First-principles data

Cd2SSe, sheet | LDA | CBM depth below vacuum 4.81 eV
MoSSe, 2D sheet | PBE0@PBE (remark: doubtful) | CBM depth below vacuum 3.62 eV
Ga4TeSe2S, sheet | r2SCAN (remark: doubtful) | CBM depth below vacuum 3.67 eV
GeSb2Se4, 2D sheet, biaxial in-plane strain ε = -0.75% | rev-vdW-DF2 (remark: doubtful) | CBM depth below vacuum 5.62 eV
ordered W0.5Mo0.5Te2, 2D sheet | PBE | CBM depth below vacuum 3.72 eV
ZrPtS2Te2, 2D sheet | HSE06 (remark: doubtful: the step to a band edge, which was taken from another method's bands, may not hold here) | CBM depth below vacuum 4.40 eV
TlBr, 2D sheet, biaxial in-plane strain ε = +0.8% | LDA | CBM depth below vacuum 2.67 eV
GeSb2Te4, sheet | HSE06 (remark: doubtful) | CBM depth below vacuum 4.19 eV
GeBiSbS4, sheet | WC | CBM depth below vacuum 5.08 eV
Bi2Sb4Se6Te3, sheet | PBE | CBM depth below vacuum 4.81 eV
Bi2InSbTe6, 2D sheet | rSCAN (remark: doubtful) | CBM depth below vacuum 4.63 eV
GaS, 2D sheet | PBEsol | CBM depth below vacuum 3.70 eV